DFT (r2SCAN) predicts that a substitutional N impurity at the C site (NC) (next to 3 Hf and 3 Ti) in HfWTi$_2$C$_4$ (space group R$\bar{3}$m) (1 in every 16 substituted) has a substitutional energy of -2.0 eV.
AM05 predicts that a (010)-oriented film of Y$_2$Ni$_2$Sn (around 11 Å in thickness) has an average DOS within approximately ±0.2 eV of the Fermi level of 0.731 states/eV per atom.
optB86b-vdW gives FeMnPtPd$_2$Ni$_3$ (space group Pm) an average DOS within approximately ±0.4 eV of the Fermi level of 1.087 states/eV per atom, a spin polarization around the Fermi energy of -41.55 % and a maximum site-projected spin moment of 3.488 μ_B.
DFT (r2SCAN) predicts that La$_3$YSi$_4$ (space group Amm2) has a theoretical E$_{gap}$ of 0.0 eV.
PBEsol+D3 predicts that a Cs$_5$AgBr$_4$(1 1 0) slab (space group I4/mmm) (slab thickness = 3.6 Å) has a theoretical E$_{gap}$ of 2.4 eV.
DFT (PBEsol) gives NiSn$_4$Sb$_5$ (space group Fmmm) an average DOS within approximately ±0.4 eV of the Fermi level of 0.565 states/eV per atom.
hybrid DFT (HSE06) predicts that a BaAl$_2$Te$_4$(1 0 0) slab (space group P4/nbm) (slab thickness = 12.7 Å) has a CBM depth below vacuum of 3.4 eV.
vdW-DF predicts that a Li$_6$S$_2$Se(1 0 1) slab (space group I4/mmm) (slab thickness = 7.9 Å) has a theoretical lowest direct bandgap of 3.701 eV.
DFT (r2SCAN) predicts that Mn$_2$TiSe$_4$ (space group Cm) has a theoretical E$_{gap}$ of 0.0 eV.
DFT (r2SCAN) predicts that a neutral Zn vacancy (VZn) in SrIr$_2$Zn (space group R$\bar{3}$m) (32-atom simulation cell) has a mean radial displacement of the defect's first coordination shell (positive outward) of -0.077 Å and a largest displacement magnitude among host-lattice atoms of 0.077 Å.
DFT (r2SCAN) gives Nb$_2$PtSi$_2$ (space group C2/m) a lattice parameter a of 10.16 Å, a lattice parameter b of 3.748 Å and a c-axis lattice parameter of 9.325 Å.
MACE-MPA-0 (machine-learned potential) gives Pt$_8$CuAg (space group P4/m) a bulk modulus B of 213 GPa.